Calculated properties

crystal  symmetry  theory  atomic volume [Å^3/atom]
YCo4B2C  Cmmm  r2SCAN  10.9
Sc$_3$ZrGaSi$_2$Te  Cmcm, orthorhombic  r2SCAN+rVV10  20.1
Hf$_{11}$Nb$_5$N$_{16}$  P-6m2, hexagonal  r2SCAN  11.3
Ru$_3$BeGaSi  P3m1, trigonal  r2SCAN  12.2